Simulation summary

Cs2AgBaCl5 [Cmc21] | r2SCAN+rVV10 | m_e*[100] 0.37 mₑ | electron mass parallel to the c-axis 0.54 mₑ | effective mass of electrons along the crystallographic b axis 0.65 mₑ
Ruddlesden-Popper Sr2SnO4 [I4/mmm] | DFT (r2SCAN) | average electron effective mass 0.38 mₑ
K2NaIrH6 [Fm-3m] | DFT (r2SCAN) | energy above hull (E_hull) 4 meV atom⁻¹ | crystal binding energy relative to isolated atoms 2.86 eV atom⁻¹ | mass per unit volume 3.85 g/cm^3 | SOC-corrected formation energy -0.463 eV atom⁻¹
VRhPtZn [P4mm] | DFT (r2SCAN) | V 3d partial density of states at the Fermi level per eV per V atom 0.79 | Rh 4d partial density of states at the Fermi level per eV per Rh atom 0.30 | Pt 5d partial density of states at the Fermi level per eV per Pt atom 0.24 | Zn 3d partial density of states at the Fermi level per eV per Zn atom 0.009